DFT results

BaCu2P2 (space group P4/nmm) by GGA-PBEsol (remark: without LO-TO splitting) -> ω_max(Γ) 280 cm⁻¹
intermetallic Ir2Rh9Co (space group P4/mmm, no. 123), v_Ir^{0} defect, cell size N_atoms = 48 by r²SCAN (remark: not the ground state) -> average outward breathing displacement of the defect's nearest neighbours -0.019 Å, maximum atomic displacement in the host lattice 0.040 Å
Pb7F12Cl2 (space group P-6), neutral Pb vacancy (next to 7 F), 42-atom cell by r²SCAN (remark: doubtful) -> calculated largest energy gap near the Fermi level 3.096 eV
Ba1 Mg1 O8 Si2 Sr2 (space group P-3m1, no. 164), Ga_Si defect, 1 out of 6 by r²SCAN -> unit cell dimension a 5.520 Å, c lattice constant 7.064 Å, avg. dopant–NN distance (4 neighbors) 1.813 Å, lattice volume change on a per-atom basis 1.569 %
Cs2PdI2Cl4 (space group I4/mmm), Rb substituting for Cs, 1 in 8 by r²SCAN -> unit cell dimension a 8.200 Å, c lattice constant 8.904 Å, avg. dopant–NN distance (18 neighbors) 4.066 Å, lattice volume change on a per-atom basis -0.696 %
Cu2 Mg1 S1 Se3 Si1 (space group Cm, no. 8) by GGA-PBEsol -> calculated largest energy gap near the Fermi level 1.002 eV, calculated HOMO-LUMO gap 1.002 eV
B1 Bi2 Pd6(111) surface (space group Fm-3m, no. 225), 14.5 Å thin film by GGA-PBEsol -> work function 4.59 eV
thallium cobalt bismuth chloride TlCoBiCl6 (space group P312, no. 149) by HSE -> unit cell dimension a 6.785 Å, c lattice constant 7.137 Å